DFT results

Ti$_3$SnO$_8$ (space group P2) | DFT (r2SCAN) | powder SHG coefficient 4.56 pm/V | largest second-harmonic generation d coefficient for all-parallel polarisations 7.60 pm/V | Miller's rule coefficient Δ 0.039 pm/V
ordered Cd$_{0.5}$Zn$_{0.5}$Te (space group Cm) | DFT (r2SCAN) | powder SHG coefficient 31.1 pm/V | largest second-harmonic generation d coefficient for all-parallel polarisations 63.2 pm/V | Miller's rule coefficient Δ 0.113 pm/V
SnP3O9 (space group P312) | DFT (r2SCAN) | powder SHG coefficient 0.13 pm/V | largest second-harmonic generation d coefficient for all-parallel polarisations 0.19 pm/V | Miller's rule coefficient Δ 0.048 pm/V
ordered MgSe$_{0.75}$S$_{0.25}$ (space group Pmn2$_1$) | DFT (r2SCAN) | powder SHG coefficient 1.12 pm/V | largest second-harmonic generation d coefficient for all-parallel polarisations 1.29 pm/V | Miller's rule coefficient Δ 0.036 pm/V
Ga$_2$TiO$_5$ (space group P2$_1$) | DFT (r2SCAN) | powder SHG coefficient 1.31 pm/V | largest second-harmonic generation d coefficient for all-parallel polarisations 1.74 pm/V | Miller's rule coefficient Δ 0.036 pm/V
SrAl$_2$As$_2$O$_7$ (space group R32) | DFT (r2SCAN) | powder SHG coefficient 1.10 pm/V | largest second-harmonic generation d coefficient for all-parallel polarisations 1.60 pm/V | Miller's rule coefficient Δ 0.151 pm/V
ZnP$_4$ (space group P4$_1$2$_1$2) | DFT (r2SCAN) | powder SHG coefficient 0.00 pm/V | largest second-harmonic generation d coefficient for all-parallel polarisations 0.00 pm/V
chalcopyrite BeSnAs$_2$ (space group I-42d) | DFT (r2SCAN) | powder SHG coefficient 38.8 pm/V | largest second-harmonic generation d coefficient for all-parallel polarisations 53.0 pm/V | Miller's rule coefficient Δ 0.034 pm/V
CaLaAl$_3$O$_7$ (space group Cmm2) | DFT (r2SCAN) | powder SHG coefficient 0.16 pm/V | largest second-harmonic generation d coefficient for all-parallel polarisations 0.23 pm/V | Miller's rule coefficient Δ 0.017 pm/V
HgBeTe2 (space group P-4m2) | DFT (r2SCAN) | powder SHG coefficient 67.2 pm/V | largest second-harmonic generation d coefficient for all-parallel polarisations 91.8 pm/V | Miller's rule coefficient Δ 0.107 pm/V
CdZnSi2P4 (space group I-4) | DFT (r2SCAN) | powder SHG coefficient 56.5 pm/V | largest second-harmonic generation d coefficient for all-parallel polarisations 77.2 pm/V | Miller's rule coefficient Δ 0.088 pm/V
CaSiAs$_2$ (space group I-42d) | DFT (r2SCAN) | powder SHG coefficient 27.5 pm/V | largest second-harmonic generation d coefficient for all-parallel polarisations 37.6 pm/V | Miller's rule coefficient Δ 0.046 pm/V
Cu$_3$VTe$_2$Se$_2$ (space group Cmm2) | DFT (r2SCAN) | powder SHG coefficient 16.3 pm/V | largest second-harmonic generation d coefficient for all-parallel polarisations 26.2 pm/V | Miller's rule coefficient Δ 0.032 pm/V
Rb2Be2Si2O7 (space group Pnn2) | DFT (r2SCAN) | powder SHG coefficient 0.10 pm/V | largest second-harmonic generation d coefficient for all-parallel polarisations 0.15 pm/V | Miller's rule coefficient Δ 0.035 pm/V
LiAsF$_6$·3H$_2$O (space group P6$_3$mc) | DFT (r2SCAN) | powder SHG coefficient 0.32 pm/V | largest second-harmonic generation d coefficient for all-parallel polarisations 0.52 pm/V | Miller's rule coefficient Δ 0.307 pm/V
YVO2(SeO3)2 (space group Aem2) | DFT (r2SCAN) | powder SHG coefficient 13.4 pm/V | largest second-harmonic generation d coefficient for all-parallel polarisations 21.8 pm/V | Miller's rule coefficient Δ 0.275 pm/V
AgGa$_5$Se$_4$S$_4$ (space group P-42m) | DFT (r2SCAN) | powder SHG coefficient 18.6 pm/V | largest second-harmonic generation d coefficient for all-parallel polarisations 25.4 pm/V | Miller's rule coefficient Δ 0.126 pm/V
wurtzite CdTe (space group P63mc) | DFT (r2SCAN) | powder SHG coefficient 34.7 pm/V | largest second-harmonic generation d coefficient for all-parallel polarisations 70.7 pm/V | Miller's rule coefficient Δ 0.141 pm/V
WO$_3$ (space group P-42$_1$m) | DFT (r2SCAN) | powder SHG coefficient 0.37 pm/V | largest second-harmonic generation d coefficient for all-parallel polarisations 0.50 pm/V | Miller's rule coefficient Δ 0.005 pm/V
AgC$_4$N$_3$ (space group Ima2) | DFT (r2SCAN) | powder SHG coefficient 1.07 pm/V | largest second-harmonic generation d coefficient for all-parallel polarisations 1.50 pm/V | Miller's rule coefficient Δ 0.079 pm/V
KHTeOF$_4$ (space group P2$_1$) | DFT (r2SCAN) | powder SHG coefficient 0.17 pm/V | largest second-harmonic generation d coefficient for all-parallel polarisations 0.29 pm/V | Miller's rule coefficient Δ 0.090 pm/V
NaSb3F10 (space group P63) | DFT (r2SCAN) | powder SHG coefficient 0.21 pm/V | largest second-harmonic generation d coefficient for all-parallel polarisations 0.39 pm/V | Miller's rule coefficient Δ 0.060 pm/V
Lu2Ge2O7 (space group P41212) | DFT (r2SCAN) | powder SHG coefficient 0.00 pm/V | largest second-harmonic generation d coefficient for all-parallel polarisations 0.00 pm/V
CuZn$_3$InS$_5$ (space group P1) | DFT (r2SCAN) | powder SHG coefficient 5.34 pm/V | largest second-harmonic generation d coefficient for all-parallel polarisations 8.58 pm/V | Miller's rule coefficient Δ 0.037 pm/V
BaSe$_2$S (space group P-42$_1$m) | DFT (r2SCAN) | powder SHG coefficient 2.79 pm/V | largest second-harmonic generation d coefficient for all-parallel polarisations 3.81 pm/V | Miller's rule coefficient Δ 0.018 pm/V
InGaS$_3$ (space group Cmc2$_1$) | DFT (r2SCAN) | powder SHG coefficient 5.32 pm/V | largest second-harmonic generation d coefficient for all-parallel polarisations 6.46 pm/V | Miller's rule coefficient Δ 0.044 pm/V
Ba8In8O19 (space group Cm) | DFT (r2SCAN) | powder SHG coefficient 1.54 pm/V | largest second-harmonic generation d coefficient for all-parallel polarisations 2.69 pm/V | Miller's rule coefficient Δ 0.040 pm/V
Ca2Nb2O7 (space group Cmc21) | DFT (r2SCAN) | powder SHG coefficient 4.97 pm/V | largest second-harmonic generation d coefficient for all-parallel polarisations 7.71 pm/V | Miller's rule coefficient Δ 0.128 pm/V
BaTeS$_2$ (space group Imm2) | DFT (r2SCAN) | powder SHG coefficient 6.47 pm/V | largest second-harmonic generation d coefficient for all-parallel polarisations 15.2 pm/V | Miller's rule coefficient Δ 0.061 pm/V
YAlSe$_3$ (space group Ama2) | DFT (r2SCAN) | powder SHG coefficient 7.01 pm/V | largest second-harmonic generation d coefficient for all-parallel polarisations 12.9 pm/V | Miller's rule coefficient Δ 0.093 pm/V
Cd$_5$(BO$_3$)$_3$Cl (space group Cm) | DFT (r2SCAN) | powder SHG coefficient 2.31 pm/V | largest second-harmonic generation d coefficient for all-parallel polarisations 4.03 pm/V | Miller's rule coefficient Δ 0.135 pm/V
KSr(BH$_4$)$_3$ (space group Pna2$_1$) | DFT (r2SCAN) | powder SHG coefficient 0.05 pm/V | largest second-harmonic generation d coefficient for all-parallel polarisations 0.08 pm/V | Miller's rule coefficient Δ 0.014 pm/V